Simulation summary

Formula  Space group  System  Functional  Remark  Result
magnesium tin selenide MgSnSe3  Fddd, #70  Ag interstitial  r2SCAN+rVV10  in a cell of 20 atoms  volume that one added Ag atom takes up 8.6 Å³
Cd30SnSe24S8  P-43m  interstitial Ag  r2SCAN+rVV10  -  volume that one added Ag atom takes up 19.1 Å³; change of the cell's net moment with one Ag atom added 0.93 μB